DFT results

Within mBEEF, the (10-10) surface of Sc2RuAl3 in P63/mmc (13.7 Å film) (remark: doubtful: it includes the strain energy of another functional's geometry) is found to have a specific surface energy of 1.45 J m⁻².
Within DFT-PBEsol, the (11-20) Ru2Rh2Co3 surface in R3m (3.9 Å film) is found to have a specific surface energy of 2.84 J m⁻².
the (10-11) ScInO surface in R-3m (5.9 Å film) was studied in DFT-HSE06 (remark: doubtful: it includes the strain energy of another functional's geometry), where its specific surface energy equals 0.74 J m⁻².
Within DFT-r2SCAN, the (100) Zr4PtCu surface in I422 (13.3 Å film) is found to have a specific surface energy of 1.90 J m⁻².
Within DFT-r2SCAN, the (311) TaW surface in Fd-3m (3.9 Å film) is found to have a specific surface energy of 3.40 J m⁻².
the (100) Th2NSbO surface in I-4m2 (6.0 Å film) was studied in DFT-r2SCAN (remark: doubtful: it includes the strain energy of another functional's geometry), where its specific surface energy equals 1.47 J m⁻².
The (010) surface of Zr3TiVN5 in Imm2 (8.9 Å film) was studied in DFT-PBEsol (remark: not the ground state; doubtful), where its specific surface energy equals 1.45 J m⁻².
Within DFT-r2SCAN, the (100) LuFe4Ge2 surface in P42/mnm (10.5 Å film) (remark: doubtful: it includes the strain energy of another functional's geometry) is found to have a specific surface energy of 1.86 J m⁻².
Within DFT-HSE06, the (010) Au4InSn2 surface in Pbam (10.4 Å film) (remark: doubtful: it includes the strain energy of another functional's geometry) is found to have a specific surface energy of 0.57 J m⁻².
Within HISS, the (010) Ag2TlAsS4 surface in I222 (10.2 Å film) (remark: doubtful: it includes the strain energy of another functional's geometry) is found to have a specific surface energy of 0.15 J m⁻².
the (110) TiPdZn2 surface in F-43m (10.8 Å film) was studied in rMS-RPBEl (remark: doubtful: it includes the strain energy of another functional's geometry), where its specific surface energy equals 1.57 J m⁻².
the (010) BaAsF surface in C2/m (4.5 Å film) was studied in DFT-PBEsol, where its specific surface energy equals 0.37 J m⁻².